According to NEVPT2, Cu₂MgSnTe₄ (space group I4̄2m, #121) has an energy of Co²⁺'s ⁴T1(F) band of 0.721 eV and an energy of Co²⁺'s ⁴T1(P) band of 2.28 eV.